Calculated properties

- a-Ta2O5 with an OH site density of 4.7 sites/nm², reaction [C2H3O2]* + HfCl4 → Cl* + [C2H3O2]HfCl3* at a full inhibitor layer of acetic acid (bound by AcOH + OH* → C2H3O2* + H2O; 3.9 per nm²), less one molecule per cell,, 1.27 nm² cell: HSE06-D3(BJ)//r2SCAN+rVV10 (remark: not checked against measurements; from a constrained structure, not a true saddle; one patch of a glass that a learned potential made; the slab has a lower form) ΔE‡ relative to the separated reactants -1.91 eV, activation barrier from the adsorbed state 0.24 eV
- bare W(110), reaction MoO2Cl2 → MoO2Cl* + Cl* at a full inhibitor layer of (dimethylamino)trimethylsilane (bound by SiMe3(NMe2) → SiC5H14N* + ½ H2; 2.0 per nm²), 1.48 nm² cell: optB88-vdW//r2SCAN+rVV10 (remark: not checked against measurements) ΔE‡ relative to the separated reactants -3.69 eV, final-state energy with products adsorbed, relative to reactants at infinite separation -3.86 eV
- amorphous SiO2 with 4.1 OH per nm², reaction O-[C4H12NSi]* + MoO2Cl2 → O-MoOCl2(O[C4H12NSi])* at a full inhibitor layer of bis(dimethylamino)dimethylsilane (bound by SiMe2(NMe2)2 + H* → SiC4H12N* + C2H7N; 2.1 per nm²), 1.45 nm² cell: optB88-vdW//r2SCAN+rVV10 (remark: not checked against measurements; one patch of a glass that a learned potential made; the slab has a lower form) ΔE‡ relative to the separated reactants 1.00 eV, activation barrier from the adsorbed state 1.88 eV, final-state energy with products adsorbed, relative to reactants at infinite separation -0.41 eV
- clean (111) facet of Cu, reaction C5H4N* + H2 → pyridine + H* at a full inhibitor layer of pyridine (bound by pyridine → C5H4N* + ½ H2; 4.7 per nm²), 1.48 nm² cell: RPBE//r2SCAN+rVV10 (remark: r2SCAN+rVV10 missed its lab check on layers' densities and losses) ΔE‡ relative to the separated reactants 1.18 eV, highest barrier measured from an on-path minimum 0.66 eV, final-state energy with products adsorbed, relative to reactants at infinite separation -0.68 eV, reaction energy to the fully separated products, referenced to the separated reactants -1.89 eV, ΔE_des (gaseous product) -1.21 eV
- amorphous MoO3 slab with a surface OH density of 4.1 per nm², modeling the native oxide on molybdenum, reaction Hf(NMe2)4 → Hf(NMe2)3* + NMe2* (Hf(NMe2)4 = tetrakis(dimethylamido)hafnium) at a full inhibitor layer of butanethiol (bound by BuSH + OH* → C4H9S* + H2O; 4.1 per nm²), less one molecule per cell,, 1.46 nm² cell: optB88-vdW//r2SCAN+rVV10 (remark: not checked against measurements; from a constrained structure, not a true saddle; one patch of a glass that a learned potential made) ΔE‡ relative to the separated reactants -0.84 eV, activation barrier from the adsorbed state 0.51 eV, inhibitor-induced shift in transition-state energy (inhibited minus uninhibited surface, each at its best site) 0.53 eV
- amorphous Si3N4 surface with 4.3 NH2 nm⁻² and 4.3 NH nm⁻², reaction N-H* + MoCl5 → N-MoCl4* + HCl at a full inhibitor layer of benzenethiol (bound by PhSH + NH2* → C6H5S* + NH3; 3.4 per nm²), 1.16 nm² cell: optB88-vdW//r2SCAN+rVV10 (remark: not checked against measurements; its edge-sharing tetrahedra may be unusually reactive; one patch of a glass that a learned potential made; the slab has a lower form) ΔE‡ relative to the separated reactants 1.83 eV, activation barrier from the adsorbed state 2.58 eV, inhibitor-induced shift in transition-state energy (inhibited minus uninhibited surface, each at its best site) 2.85 eV, final-state energy with products adsorbed, relative to reactants at infinite separation 1.60 eV, reaction energy to the fully separated products, referenced to the separated reactants 1.19 eV
- a-Al2O3 with an OH site density of 7.2 sites/nm², reaction [C5H5N]* + Mo(CO)6 → [C5H5N]Mo(CO)5* + CO at a full inhibitor layer of pyridine (bound by pyridine → pyridine*; 0.9 per nm²), 1.11 nm² cell: ωB97M-V//r2SCAN+rVV10 (remark: not checked against measurements; from a constrained structure, not a true saddle; one patch of a glass that a learned potential made; the slab has a lower form) ΔE‡ relative to the separated reactants 1.36 eV, activation barrier from the adsorbed state 2.30 eV
- Hf2Si2O5N2 glass, reaction Hf-O + H2O → Hf-OH + H-O of one molecule with one Hf-O bond, at one 2.02 Å bond picked for a low transition state, with the attacked Hf bonded to 3 O and 2 N, and the leaving O to 3 Hf at angles of 122° and 133° to the bond: rev-vdW-DF2 on r2SCAN+rVV10 geometries (remark: barely checked against measurements; a learned potential made the glass; other bonds change too; probably about 0.2 eV too low, to judge by coupled cluster on molecules; the search is unsure in glasses with a metal; the attacked bond doesn't fully break) saddle-point energy (isolated molecule + pristine glass taken as zero) -0.71 eV, activation energy Ea from the lowest-energy pre-reaction state at the bond 0.92 eV
- bare Ru(0001), reaction Ta(NMe2)5 → C10H29N5Ta* + H* (by C-H scission; Ta(NMe2)5 = pentakis(dimethylamido)tantalum) at a full inhibitor layer of acetylacetone (enol) (bound by Hacac → C5H7O2* + ½ H2; 2.5 per nm²), less one molecule per cell,, 1.57 nm² cell: rev-vdW-DF2//r2SCAN+rVV10 (remark: not checked against measurements) ΔE‡ relative to the separated reactants -0.07 eV, activation barrier from the adsorbed state 0.86 eV, inhibitor-induced shift in transition-state energy (inhibited minus uninhibited surface, each at its best site) 1.39 eV
- clean (110) facet of Mo, reaction MoCp2H2 → MoH(C5H5)2* + H* (MoCp2H2 = bis(cyclopentadienyl)dihydridomolybdenum), 1.12 nm² cell: rev-vdW-DF2//r2SCAN+rVV10 (remark: r2SCAN+rVV10 missed its lab check on barriers; a lower path may exist; the saddle may be that of another motion) ΔE‡ relative to the separated reactants -2.91 eV
- a-HfO2 with an OH site density of 6.7 sites/nm², reaction O-H* + Hf(NMe2)4 → O-Hf(NMe2)3* + HNMe2 (Hf(NMe2)4 = tetrakis(dimethylamido)hafnium) at a full inhibitor layer of pyrrole (bound by pyrrole + OH* → C4H4N* + H2O; 3.3 per nm²), 1.19 nm² cell: rev-vdW-DF2//r2SCAN+rVV10 (remark: not checked against measurements; an unconfirmed saddle; one patch of a glass that a learned potential made) ΔE‡ relative to the separated reactants 0.13 eV, activation barrier from the adsorbed state 0.97 eV, inhibitor-induced shift in transition-state energy (inhibited minus uninhibited surface, each at its best site) 1.80 eV
- organosilicate glass (SiCOH) with 25% of its bridges as Si-CH2-Si (Si32C16O48H32 model), reaction Si-O + HF → Si-F + H-O of one molecule with one Si-O bond, at one 1.62 Å bond picked for a low transition state, with the attacked Si bonded to 3 O and 1 C, and the leaving O to 2 Si at an angle of 127° to the bond: r2SCAN on r2SCAN+rVV10 geometries (remark: barely checked against measurements; the glass is a bond-switching model; probably about 0.2 eV too low, to judge by coupled cluster on molecules; the attacked bond doesn't fully break) saddle-point energy (isolated molecule + pristine glass taken as zero) 0.58 eV, activation energy Ea from the lowest-energy pre-reaction state at the bond 1.05 eV